{"formula": "B1 CaO", "case": "gap: G0W0, wavelength: 589, thickness: 500", "xc": "G0W0 from r2SCAN", "calculated target G0W0 bandgap for the scissors-shifted spectrum [eV]": 6.45, "experiment": "band gap 7.0 eV"}
{"formula": "monoclinic Sr₂Ag₃In", "sg": "Cm, no. 8", "xc": "revTPSS", "E_form [eV/atom]": -0.25}
{"formula": "orthorhombic V₃C", "sg": "C222₁, no. 20", "xc": "r2SCAN", "ρ_calc [g/cc]": 5.88, "E_compound − E_competing phases [meV atom⁻¹]": 74, "cohesive energy per atom [eV/atom]": 5.76, "density of states at the Fermi energy [per eV per atom]": 0.44}
{"formula": "tetragonal BaAgSeF", "sg": "P4/nmm, no. 129", "xc": "HSE06", "calculated bandgap [eV]": 2.34}